Relaxed structures from a DFT study of (1,5-cyclooctadiene)(ethylcyclopentadienyl)iridium adsorbed on bare Ir(111)

They can include metastable forms and reference structures, such as a clean host or a free molecule. Learned potentials proposed many of the starting structures, and made any amorphous part.

A slab (C15H21Ir101), relaxed in r2SCAN+rVV10 with the first 50 atoms held:
137
Lattice="13.5546 0 0 -6.7773 11.7386 0 0 0 31" pbc="T T F"
Ir 0 1.565 5
Ir 2.711 1.565 5
Ir 5.422 1.565 5
Ir 8.133 1.565 5
Ir 10.844 1.565 5
Ir -1.355 3.913 5
Ir 1.355 3.913 5
Ir 4.066 3.913 5
Ir 6.777 3.913 5
Ir 9.488 3.913 5
Ir -2.711 6.261 5
Ir 0 6.261 5
Ir 2.711 6.261 5
Ir 5.422 6.261 5
Ir 8.133 6.261 5
Ir -4.066 8.608 5
Ir -1.355 8.608 5
Ir 1.355 8.608 5
Ir 4.066 8.608 5
Ir 6.777 8.608 5
Ir -5.422 10.956 5
Ir -2.711 10.956 5
Ir 0 10.956 5
Ir 2.711 10.956 5
Ir 5.422 10.956 5
Ir 1.355 0.783 7.213
Ir 4.066 0.783 7.213
Ir 6.777 0.783 7.213
Ir 9.488 0.783 7.213
Ir 12.199 0.783 7.213
Ir 0 3.13 7.213
Ir 2.711 3.13 7.213
Ir 5.422 3.13 7.213
Ir 8.133 3.13 7.213
Ir 10.844 3.13 7.213
Ir -1.355 5.478 7.213
Ir 1.355 5.478 7.213
Ir 4.066 5.478 7.213
Ir 6.777 5.478 7.213
Ir 9.488 5.478 7.213
Ir -2.711 7.826 7.213
Ir 0 7.826 7.213
Ir 2.711 7.826 7.213
Ir 5.422 7.826 7.213
Ir 8.133 7.826 7.213
Ir -4.066 10.174 7.213
Ir -1.355 10.174 7.213
Ir 1.355 10.174 7.213
Ir 4.066 10.174 7.213
Ir 6.777 10.174 7.213
Ir 0.002 0.018 9.407
Ir 2.71 0.003 9.389
Ir 5.42 0.002 9.392
Ir 8.132 0.003 9.388
Ir 10.844 0.013 9.399
Ir 4.064 2.348 9.392
Ir 6.776 2.348 9.39
Ir -1.357 2.354 9.408
Ir 1.345 2.35 9.402
Ir 9.489 2.357 9.382
Ir -2.699 4.683 9.41
Ir -0.015 4.688 9.409
Ir 2.704 4.693 9.399
Ir 5.423 4.696 9.387
Ir 8.135 4.695 9.395
Ir -4.059 7.038 9.405
Ir -1.355 7.038 9.39
Ir 1.354 7.042 9.388
Ir 4.067 7.045 9.382
Ir 6.778 7.046 9.387
Ir -5.423 9.395 9.392
Ir -2.712 9.391 9.392
Ir -0.001 9.391 9.39
Ir 2.713 9.395 9.388
Ir 5.421 9.409 9.401
Ir 0.016 1.576 11.622
Ir 2.721 1.557 11.565
Ir 5.421 1.566 11.568
Ir 8.132 1.559 11.564
Ir 10.816 1.557 11.596
Ir 1.382 3.921 11.563
Ir 4.075 3.915 11.565
Ir 6.773 3.914 11.568
Ir 9.456 3.905 11.553
Ir -2.718 6.272 11.566
Ir 0.018 6.283 11.552
Ir 2.722 6.271 11.564
Ir 5.424 6.259 11.563
Ir 8.126 6.261 11.569
Ir -4.069 8.616 11.569
Ir -1.354 8.616 11.565
Ir 1.358 8.611 11.567
Ir 4.064 8.6 11.564
Ir 6.784 8.598 11.568
Ir 5.423 10.93 11.567
Ir -5.412 10.955 11.567
Ir -2.708 10.957 11.567
Ir -0.003 10.955 11.565
Ir 2.694 10.95 11.561
Ir -1.357 3.92 11.81
H 1.323 4.126 13.647
H 5.103 10.877 13.622
H -2.316 5.529 13.686
Ir 12.159 1.852 13.833
C -1.653 4.629 13.807
H 10.121 3.484 14.036
H -0.003 5.989 14.019
H 9.743 0.627 14.152
H 1.197 1.95 14.535
C 11.123 3.56 14.487
C -0.395 5.088 14.524
C 5.05 11.565 14.494
C 0.734 4.068 14.599
C 10.544 0.412 14.848
C 0.396 2.627 14.831
H 1.47 4.379 15.354
H 7.663 0.316 15.454
H 8.254 1.97 15.537
H -0.675 5.426 15.53
C 5.596 11.01 15.721
C -0.485 2.174 15.826
H 6.546 10.498 15.792
C 11.015 3.617 16.004
C 7.985 1.101 16.142
C 10.364 0.239 16.228
H -0.266 1.201 16.247
H 10.155 3.014 16.293
H 10.789 4.649 16.303
C -1.288 3.09 16.718
C 4.711 11.258 16.741
H 7.133 1.378 16.762
C 9.153 0.63 17.002
H -0.656 3.912 17.067
H 11.967 2.533 17.609
H 2.071 11.515 17.619
H 9.427 1.411 17.726
H 4.841 10.976 17.779

A slab (C15H21Ir101), relaxed in r2SCAN+rVV10 with the first 50 atoms held:
137
Lattice="13.5546 0 0 -6.7773 11.7386 0 0 0 31" pbc="T T F"
Ir 0 1.565 5
Ir 2.711 1.565 5
Ir 5.422 1.565 5
Ir 8.133 1.565 5
Ir 10.844 1.565 5
Ir -1.355 3.913 5
Ir 1.355 3.913 5
Ir 4.066 3.913 5
Ir 6.777 3.913 5
Ir 9.488 3.913 5
Ir -2.711 6.261 5
Ir 0 6.261 5
Ir 2.711 6.261 5
Ir 5.422 6.261 5
Ir 8.133 6.261 5
Ir -4.066 8.608 5
Ir -1.355 8.608 5
Ir 1.355 8.608 5
Ir 4.066 8.608 5
Ir 6.777 8.608 5
Ir -5.422 10.956 5
Ir -2.711 10.956 5
Ir 0 10.956 5
Ir 2.711 10.956 5
Ir 5.422 10.956 5
Ir 1.355 0.783 7.213
Ir 4.066 0.783 7.213
Ir 6.777 0.783 7.213
Ir 9.488 0.783 7.213
Ir 12.199 0.783 7.213
Ir 0 3.13 7.213
Ir 2.711 3.13 7.213
Ir 5.422 3.13 7.213
Ir 8.133 3.13 7.213
Ir 10.844 3.13 7.213
Ir -1.355 5.478 7.213
Ir 1.355 5.478 7.213
Ir 4.066 5.478 7.213
Ir 6.777 5.478 7.213
Ir 9.488 5.478 7.213
Ir -2.711 7.826 7.213
Ir 0 7.826 7.213
Ir 2.711 7.826 7.213
Ir 5.422 7.826 7.213
Ir 8.133 7.826 7.213
Ir -4.066 10.174 7.213
Ir -1.355 10.174 7.213
Ir 1.355 10.174 7.213
Ir 4.066 10.174 7.213
Ir 6.777 10.174 7.213
Ir -0.002 0.003 9.393
Ir 2.71 -0.001 9.393
Ir 5.421 0.001 9.389
Ir 8.133 0.003 9.396
Ir 10.841 0.008 9.396
Ir 4.066 2.349 9.392
Ir 6.778 2.349 9.391
Ir 9.491 2.35 9.39
Ir 1.353 2.35 9.392
Ir 12.193 2.355 9.398
Ir -0.008 4.696 9.401
Ir 2.709 4.697 9.393
Ir 5.425 4.695 9.396
Ir 8.138 4.699 9.392
Ir 10.841 4.697 9.414
Ir -4.064 7.036 9.401
Ir -1.356 7.04 9.393
Ir 1.348 7.041 9.395
Ir 4.066 7.043 9.39
Ir 6.783 7.04 9.4
Ir -5.416 9.387 9.406
Ir -2.712 9.388 9.398
Ir 0 9.391 9.392
Ir 2.709 9.393 9.388
Ir 5.422 9.391 9.389
Ir 10.838 1.543 11.56
Ir 0.008 1.565 11.565
Ir 2.714 1.565 11.569
Ir 5.42 1.562 11.566
Ir 8.129 1.568 11.571
Ir -1.353 3.915 11.612
Ir 1.361 3.908 11.564
Ir 4.066 3.914 11.569
Ir 6.775 3.904 11.567
Ir 9.471 3.894 11.636
Ir -2.689 6.269 11.622
Ir 0.021 6.275 11.563
Ir 2.716 6.261 11.568
Ir 5.413 6.261 11.57
Ir 8.112 6.261 11.559
Ir -4.067 8.617 11.589
Ir -1.345 8.608 11.566
Ir 1.361 8.614 11.569
Ir 4.067 8.608 11.565
Ir 6.761 8.612 11.568
Ir 2.708 10.948 11.569
Ir -5.426 10.965 11.568
Ir -2.704 10.969 11.565
Ir 0 10.955 11.569
Ir 5.422 10.95 11.568
H 8.616 5.945 13.48
H -4.217 8.549 13.48
Ir -2.687 4.703 13.797
H -0.294 2.028 13.949
H 10.906 1.957 13.852
H -0.172 5.686 14.036
H -2.652 8.095 14.16
C 11.339 2.716 14.523
C 9.086 5.85 14.507
C -3.658 8.352 14.498
H -3.171 10.44 14.642
H 0.964 3.778 14.663
C -0.749 5.043 14.707
C -0.761 2.498 14.831
C 9.184 7.221 15.094
C -0.014 3.796 15.156
H 7.721 4.176 15.163
C -3.684 9.676 15.23
H 9.403 2.99 15.344
H -1.791 6.78 15.337
C 10.433 3.311 15.431
C 8.111 5.162 15.365
H -4.707 10.015 15.406
C -1.732 5.707 15.477
H -0.668 1.763 15.642
H 0.179 3.872 16.232
C 8.376 7.266 16.199
H -3.176 9.588 16.194
C 7.729 5.991 16.375
C 10.883 3.766 16.806
C -2.234 5.235 16.817
H 8.228 8.129 16.835
H 11.699 3.118 17.143
H -3.086 5.859 17.087
H 7.023 5.757 17.161
H 10.064 3.629 17.514
H -1.464 5.41 17.58

The free adsorbate (C15H21Ir), relaxed in r2SCAN+rVV10:
37
C15H21Ir
Ir 0.411 -0.527 -0.054
C -0.833 -2.071 -1.221
C -1.322 -1.978 0.126
C -2.718 -1.639 0.55
C -3.513 -0.857 -0.488
C -0.262 -2.382 1
C 0.886 -2.663 0.191
C 0.514 -2.497 -1.186
H -1.392 -1.827 -2.11
H -3.244 -2.573 0.78
H -2.674 -1.08 1.489
H -3.003 0.068 -0.76
H -4.501 -0.6 -0.104
H -3.657 -1.44 -1.399
H -0.329 -2.474 2.073
H 1.846 -3.006 0.549
H 1.157 -2.643 -2.04
C 2.225 1.508 -1.417
C 0.908 2.277 -1.264
C -0.211 1.357 -0.788
C -0.55 1.221 0.603
C 0.189 1.936 1.716
C 1.704 1.72 1.619
C 2.025 0.399 0.928
C 2.287 0.317 -0.484
H 2.296 1.127 -2.439
H 3.093 2.167 -1.273
H 1.02 3.112 -0.567
H 0.627 2.724 -2.22
H -1.032 1.247 -1.493
H -1.6 1.042 0.831
H -0.169 1.525 2.663
H -0.062 3.006 1.73
H 2.142 1.721 2.62
H 2.184 2.542 1.082
H 2.556 -0.316 1.553
H 3.001 -0.444 -0.797

A slab (C15H21Ir101), relaxed in rev-vdW-DF2 with the first 50 atoms held:
137
Lattice="13.6427 0 0 -6.8213 11.8149 0 0 0 31.2015" pbc="T T F"
Ir 0 1.575 5.032
Ir 2.729 1.575 5.032
Ir 5.457 1.575 5.032
Ir 8.186 1.575 5.032
Ir 10.914 1.575 5.032
Ir -1.364 3.938 5.032
Ir 1.364 3.938 5.032
Ir 4.092 3.938 5.032
Ir 6.821 3.938 5.032
Ir 9.55 3.938 5.032
Ir -2.729 6.302 5.032
Ir 0 6.302 5.032
Ir 2.729 6.302 5.032
Ir 5.457 6.302 5.032
Ir 8.186 6.302 5.032
Ir -4.092 8.664 5.032
Ir -1.364 8.664 5.032
Ir 1.364 8.664 5.032
Ir 4.092 8.664 5.032
Ir 6.821 8.664 5.032
Ir -5.457 11.027 5.032
Ir -2.729 11.027 5.032
Ir 0 11.027 5.032
Ir 2.729 11.027 5.032
Ir 5.457 11.027 5.032
Ir 1.364 0.788 7.26
Ir 4.092 0.788 7.26
Ir 6.821 0.788 7.26
Ir 9.55 0.788 7.26
Ir 12.278 0.788 7.26
Ir 0 3.15 7.26
Ir 2.729 3.15 7.26
Ir 5.457 3.15 7.26
Ir 8.186 3.15 7.26
Ir 10.914 3.15 7.26
Ir -1.364 5.514 7.26
Ir 1.364 5.514 7.26
Ir 4.092 5.514 7.26
Ir 6.821 5.514 7.26
Ir 9.55 5.514 7.26
Ir -2.729 7.877 7.26
Ir 0 7.877 7.26
Ir 2.729 7.877 7.26
Ir 5.457 7.877 7.26
Ir 8.186 7.877 7.26
Ir -4.092 10.24 7.26
Ir -1.364 10.24 7.26
Ir 1.364 10.24 7.26
Ir 4.092 10.24 7.26
Ir 6.821 10.24 7.26
Ir 8.185 0.003 9.448
Ir 9.552 2.371 9.445
Ir 5.458 4.726 9.447
Ir -1.365 7.085 9.449
Ir 1.363 7.089 9.447
Ir 4.093 7.091 9.443
Ir 6.822 7.092 9.447
Ir -0.002 9.453 9.45
Ir 2.73 9.456 9.448
Ir 0.001 0.019 9.467
Ir 2.727 0.003 9.451
Ir 5.455 0.002 9.452
Ir 10.914 0.014 9.46
Ir -1.367 2.37 9.471
Ir 1.353 2.365 9.463
Ir 4.089 2.364 9.453
Ir 6.82 2.364 9.451
Ir -2.716 4.714 9.472
Ir -0.017 4.718 9.471
Ir 2.722 4.724 9.456
Ir 8.187 4.726 9.454
Ir -4.085 7.084 9.464
Ir -5.459 9.457 9.453
Ir -2.73 9.453 9.452
Ir 5.457 9.468 9.456
Ir 2.736 1.568 11.642
Ir 5.456 1.577 11.643
Ir 8.183 1.57 11.64
Ir 1.39 3.947 11.637
Ir 4.1 3.942 11.641
Ir 6.816 3.94 11.643
Ir 9.514 3.932 11.628
Ir -2.737 6.316 11.643
Ir 0.021 6.328 11.624
Ir 2.739 6.312 11.638
Ir 5.458 6.301 11.638
Ir 8.178 6.302 11.644
Ir -4.096 8.674 11.644
Ir -1.363 8.674 11.64
Ir 1.367 8.67 11.641
Ir 4.09 8.658 11.639
Ir 6.826 8.656 11.642
Ir -5.45 11.029 11.642
Ir -2.727 11.029 11.643
Ir -0.003 11.027 11.64
Ir 2.714 11.024 11.637
Ir 5.458 10.999 11.634
Ir 0.011 1.586 11.704
Ir 10.889 1.568 11.677
Ir -1.363 3.95 11.886
H -2.348 5.615 13.717
H 5.172 11.026 13.727
H 1.297 4.198 13.75
Ir 12.216 1.929 13.934
C -1.683 4.705 13.874
H 10.157 3.574 14.08
H -0.033 6.078 14.076
H 9.814 0.649 14.265
C 11.158 3.652 14.556
C -0.432 5.179 14.599
C 5.096 11.7 14.614
H 1.164 2.03 14.691
C 0.7 4.159 14.706
C 10.629 0.467 14.967
C 0.354 2.721 14.96
H 1.435 4.488 15.468
H 7.724 0.269 15.621
H -0.726 5.544 15.601
H 8.256 1.96 15.651
C 5.654 11.161 15.846
C -0.553 2.285 15.949
H 6.615 10.652 15.92
C 11.022 3.727 16.072
C 8.033 1.09 16.287
C 10.45 0.299 16.357
H -0.343 1.311 16.392
H 10.153 3.12 16.358
H 10.783 4.77 16.357
C -1.373 3.217 16.815
H 7.177 1.352 16.923
C 4.761 11.404 16.872
C 9.236 0.684 17.139
H -0.746 4.056 17.162
H 11.958 2.673 17.721
H 9.5 1.507 17.833
H 2.145 11.656 17.799
H 4.896 11.123 17.917

A slab (C15H21Ir101), relaxed in vdW-DF2 with the first 50 atoms held:
137
Lattice="14.0913 0 0 -7.0457 12.2034 0 0 0 32.2276" pbc="T T F"
Ir 0 1.627 5.198
Ir 2.818 1.627 5.198
Ir 5.637 1.627 5.198
Ir 8.455 1.627 5.198
Ir 11.273 1.627 5.198
Ir -1.409 4.068 5.198
Ir 1.409 4.068 5.198
Ir 4.227 4.068 5.198
Ir 7.045 4.068 5.198
Ir 9.864 4.068 5.198
Ir -2.818 6.509 5.198
Ir 0 6.509 5.198
Ir 2.818 6.509 5.198
Ir 5.637 6.509 5.198
Ir 8.455 6.509 5.198
Ir -4.227 8.949 5.198
Ir -1.409 8.949 5.198
Ir 1.409 8.949 5.198
Ir 4.227 8.949 5.198
Ir 7.045 8.949 5.198
Ir -5.637 11.39 5.198
Ir -2.818 11.39 5.198
Ir 0 11.39 5.198
Ir 2.818 11.39 5.198
Ir 5.637 11.39 5.198
Ir 1.409 0.814 7.499
Ir 4.227 0.814 7.499
Ir 7.045 0.814 7.499
Ir 9.864 0.814 7.499
Ir 12.682 0.814 7.499
Ir 0 3.254 7.499
Ir 2.818 3.254 7.499
Ir 5.637 3.254 7.499
Ir 8.455 3.254 7.499
Ir 11.273 3.254 7.499
Ir -1.409 5.695 7.499
Ir 1.409 5.695 7.499
Ir 4.227 5.695 7.499
Ir 7.045 5.695 7.499
Ir 9.864 5.695 7.499
Ir -2.818 8.136 7.499
Ir 0 8.136 7.499
Ir 2.818 8.136 7.499
Ir 5.637 8.136 7.499
Ir 8.455 8.136 7.499
Ir -4.227 10.577 7.499
Ir -1.409 10.577 7.499
Ir 1.409 10.577 7.499
Ir 4.227 10.577 7.499
Ir 7.045 10.577 7.499
Ir 9.87 2.453 9.748
Ir 4.225 7.322 9.746
Ir -0.007 0.022 9.774
Ir 2.812 0.004 9.751
Ir 5.633 0.003 9.755
Ir 8.454 0.006 9.751
Ir 11.271 0.024 9.773
Ir 1.386 2.439 9.775
Ir 4.222 2.442 9.754
Ir 7.047 2.441 9.759
Ir 12.671 2.456 9.787
Ir -2.805 4.869 9.778
Ir -0.022 4.873 9.775
Ir 2.805 4.878 9.76
Ir 5.636 4.881 9.751
Ir 8.458 4.881 9.76
Ir -1.412 7.315 9.751
Ir 1.403 7.32 9.754
Ir 7.044 7.323 9.751
Ir 9.863 7.32 9.758
Ir -5.641 9.768 9.755
Ir -2.822 9.765 9.754
Ir -0.003 9.764 9.753
Ir 2.817 9.768 9.754
Ir 5.631 9.774 9.753
Ir 2.831 1.618 12.018
Ir 5.634 1.627 12.024
Ir 8.464 1.621 12.023
Ir 1.431 4.074 12.008
Ir 4.236 4.07 12.022
Ir 7.045 4.07 12.024
Ir 9.846 4.057 12.011
Ir -2.825 6.533 12.01
Ir 0.004 6.524 12.012
Ir 2.827 6.517 12.02
Ir 5.637 6.505 12.02
Ir 8.454 6.506 12.023
Ir 1.411 8.949 12.023
Ir 4.227 8.94 12.017
Ir 7.047 8.94 12.021
Ir -4.231 8.954 12.025
Ir -1.409 8.956 12.02
Ir -5.629 11.384 12.024
Ir -2.816 11.392 12.023
Ir -0.004 11.388 12.02
Ir 2.794 11.376 12.02
Ir 5.646 11.359 12.001
Ir 0.012 1.636 12.089
Ir 11.241 1.594 12.121
Ir -1.397 4.107 12.336
Ir 12.71 1.655 14.407
H 1.355 3.977 14.38
H 4.432 11.522 14.407
C -1.642 4.533 14.514
H -2.302 5.41 14.461
H 10.677 3.341 14.676
H 0.033 5.863 14.809
C 11.674 3.391 15.123
H 6.92 10.701 15.068
H 1.256 1.779 15.243
C 4.999 11.928 15.247
C 0.785 3.916 15.321
C -0.365 4.95 15.264
C 0.466 2.451 15.57
C 6.132 11.068 15.709
H 1.501 4.229 16.096
H -0.658 5.237 16.281
H 10.275 0.454 16.46
C -0.407 1.962 16.548
C 4.175 12.137 16.464
C 11.536 3.345 16.661
H -0.217 0.965 16.917
H 10.703 2.68 16.895
H 11.245 4.344 17.012
C 5.977 10.827 17.041
C -1.288 2.849 17.416
C 4.755 11.489 17.524
H 6.632 10.23 17.662
H -0.705 3.699 17.782
H 12.493 2.282 18.297
H 2.15 11.808 18.644
H 10.143 1.039 19.048
C 4.275 11.403 18.951
H 4.142 10.345 19.215
C 2.978 12.176 19.253
H 5.077 11.762 19.611
H 2.701 12.065 20.302
